formula, symmetry, system, functional, result, experimental value
Ir₃Ge, No. 221, -, HISS, stiffness matrix element C44 167.6 GPa; isotropic Poisson ratio (VRH) 0.356; longitudinal acoustic velocity (polycrystalline average) 4.919 km s⁻¹; isotropic aggregate V_S 2.327 km s⁻¹; elastic Debye temperature θ_D 323.8 K, -
HT-CuCN, -, at the lattice parameters of AgCN, MACE-MPA-0+D3(BJ) (machine-learned potential), stiffness matrix element C44 14.74 GPa; isotropic Poisson ratio (VRH) 0.156, -
Sc₅Ag₄Tl, No. 123, -, PET-OMat-S (machine-learned potential), stiffness matrix element C44 42.35 GPa; isotropic Poisson ratio (VRH) 0.344; longitudinal acoustic velocity (polycrystalline average) 3.993 km s⁻¹; isotropic aggregate V_S 1.945 km s⁻¹; elastic Debye temperature θ_D 236.0 K, -
MgHg2ZnTe4, P3m1, -, PET-OMAD-S (machine-learned potential), stiffness matrix element C44 9.79 GPa; isotropic Poisson ratio (VRH) 0.362; longitudinal acoustic velocity (polycrystalline average) 2.972 km s⁻¹; isotropic aggregate V_S 1.383 km s⁻¹; elastic Debye temperature θ_D 145.2 K, -
CdZrO₃, No. 167, -, MACE-MPA-0 (machine-learned potential), stiffness matrix element C44 54.90 GPa; isotropic Poisson ratio (VRH) 0.338; longitudinal acoustic velocity (polycrystalline average) 6.167 km s⁻¹; isotropic aggregate V_S 3.054 km s⁻¹; elastic Debye temperature θ_D 428.8 K, -
ScNiCuAl, No. 164, -, SevenNet-0 (machine-learned potential), stiffness matrix element C44 34.87 GPa; isotropic Poisson ratio (VRH) 0.356; longitudinal acoustic velocity (polycrystalline average) 5.355 km s⁻¹; isotropic aggregate V_S 2.528 km s⁻¹; elastic Debye temperature θ_D 343.6 K, -
Sr₂CaPBi, No. 123, -, DFT-LDA, stiffness matrix element C44 18.21 GPa; isotropic Poisson ratio (VRH) 0.220; longitudinal acoustic velocity (polycrystalline average) 3.994 km s⁻¹; isotropic aggregate V_S 2.394 km s⁻¹; elastic Debye temperature θ_D 244.3 K, -
Cu3AsS4, I-42m, -, PET-OMAD-S (machine-learned potential), stiffness matrix element C44 41.65 GPa; isotropic Poisson ratio (VRH) 0.343; longitudinal acoustic velocity (polycrystalline average) 5.122 km s⁻¹; isotropic aggregate V_S 2.503 km s⁻¹; elastic Debye temperature θ_D 320.7 K, "Cu3AsS4 (phase not stated): longitudinal speed of sound = 5.5 km/s (298 K, ultrasound), transverse speed of sound = 3.3 km/s (298 K, ultrasound)"
VFeGaC, No. 164, -, GGA-PBEsol, stiffness matrix element C44 122.1 GPa; isotropic Poisson ratio (VRH) 0.274; longitudinal acoustic velocity (polycrystalline average) 6.881 km s⁻¹; isotropic aggregate V_S 3.842 km s⁻¹; elastic Debye temperature θ_D 572.8 K, -
WCo₄Al, No. 216, -, GGA-PBEsol, stiffness matrix element C44 126.9 GPa; isotropic Poisson ratio (VRH) 0.313; longitudinal acoustic velocity (polycrystalline average) 6.127 km s⁻¹; isotropic aggregate V_S 3.194 km s⁻¹; elastic Debye temperature θ_D 471.8 K, -
Co₅WSi₄, No. 123, -, PET-OMat-S (machine-learned potential), stiffness matrix element C44 103.8 GPa; isotropic Poisson ratio (VRH) 0.380; longitudinal acoustic velocity (polycrystalline average) 5.779 km s⁻¹; isotropic aggregate V_S 2.546 km s⁻¹; elastic Debye temperature θ_D 382.4 K, -
W₃Co₄Ag, No. 156, -, EAM (force field), stiffness matrix element C44 51.35 GPa; isotropic Poisson ratio (VRH) 0.359; longitudinal acoustic velocity (polycrystalline average) 4.129 km s⁻¹; isotropic aggregate V_S 1.936 km s⁻¹; elastic Debye temperature θ_D 266.2 K, -
Mg₂Sc₂O₅, No. 194, -, SevenNet-l3i5 (machine-learned potential), stiffness matrix element C44 51.78 GPa; isotropic Poisson ratio (VRH) 0.327; longitudinal acoustic velocity (polycrystalline average) 8.135 km s⁻¹; isotropic aggregate V_S 4.125 km s⁻¹; elastic Debye temperature θ_D 592.7 K, -
Mn₂CoAuSb₂, No. 115, -, MACE-MPA-0 (machine-learned potential), stiffness matrix element C44 38.74 GPa; isotropic Poisson ratio (VRH) 0.337; longitudinal acoustic velocity (polycrystalline average) 4.128 km s⁻¹; isotropic aggregate V_S 2.046 km s⁻¹; elastic Debye temperature θ_D 254.4 K, -
CdPtSn, No. 216, at the lattice parameters of MgPtSn, r2SCAN meta-GGA, stiffness matrix element C44 28.48 GPa; isotropic Poisson ratio (VRH) 0.403; longitudinal acoustic velocity (polycrystalline average) 3.860 km s⁻¹; isotropic aggregate V_S 1.553 km s⁻¹; elastic Debye temperature θ_D 190.3 K, -
SnMnCrO6, P312, -, MACE-MPA-0 (machine-learned potential), stiffness matrix element C44 95.97 GPa; isotropic Poisson ratio (VRH) 0.281; longitudinal acoustic velocity (polycrystalline average) 7.215 km s⁻¹; isotropic aggregate V_S 3.983 km s⁻¹; elastic Debye temperature θ_D 600.9 K, -
delafossite CuScO₂, No. 166, -, SevenNet-l3i5 (machine-learned potential), stiffness matrix element C44 17.36 GPa; isotropic Poisson ratio (VRH) 0.362; longitudinal acoustic velocity (polycrystalline average) 6.387 km s⁻¹; isotropic aggregate V_S 2.972 km s⁻¹; elastic Debye temperature θ_D 423.4 K, -
GaB5P6, P3m1, -, SevenNet-l3i5 (machine-learned potential), stiffness matrix element C44 53.66 GPa; isotropic Poisson ratio (VRH) 0.301; Vickers hardness H_V from an empirical formula 9.243 GPa; longitudinal acoustic velocity (polycrystalline average) 8.012 km s⁻¹; isotropic aggregate V_S 4.274 km s⁻¹; elastic Debye temperature θ_D 607.9 K, -
Ti₆RuTeSe, No. 174, -, PET-OMat-S (machine-learned potential), stiffness matrix element C44 52.79 GPa; isotropic Poisson ratio (VRH) 0.346; longitudinal acoustic velocity (polycrystalline average) 5.313 km s⁻¹; isotropic aggregate V_S 2.576 km s⁻¹; elastic Debye temperature θ_D 334.6 K, -
RhPt₅Ni₄, No. 123, -, MACE-MPA-0 (machine-learned potential), stiffness matrix element C44 115.1 GPa; isotropic Poisson ratio (VRH) 0.330; longitudinal acoustic velocity (polycrystalline average) 4.647 km s⁻¹; isotropic aggregate V_S 2.341 km s⁻¹; elastic Debye temperature θ_D 326.4 K, -
HfTaAl, No. 194, at the lattice parameters of HfZrAl, MACE-MPA-0 (machine-learned potential), stiffness matrix element C44 30.20 GPa; isotropic Poisson ratio (VRH) 0.320; longitudinal acoustic velocity (polycrystalline average) 3.438 km s⁻¹; isotropic aggregate V_S 1.770 km s⁻¹; elastic Debye temperature θ_D 216.9 K, -
TlUF₆, No. 148, -, SOGGA, stiffness matrix element C44 4.46 GPa; maximum site-projected spin moment 1.068 μ_B; isotropic Poisson ratio (VRH) 0.289; longitudinal acoustic velocity (polycrystalline average) 1.960 km s⁻¹; isotropic aggregate V_S 1.068 km s⁻¹; elastic Debye temperature θ_D 137.3 K, -
BaFeSeO6, P312, -, r2SCAN meta-GGA, stiffness matrix element C44 39.62 GPa; maximum site-projected spin moment 1.792 μ_B; isotropic Poisson ratio (VRH) 0.306; longitudinal acoustic velocity (polycrystalline average) 6.029 km s⁻¹; isotropic aggregate V_S 3.189 km s⁻¹; elastic Debye temperature θ_D 445.8 K, -
Ba₃Ta₂O₃S₄, No. 173, -, CHGNet 0.3.0 (machine-learned potential), stiffness matrix element C44 12.00 GPa; isotropic Poisson ratio (VRH) 0.406, -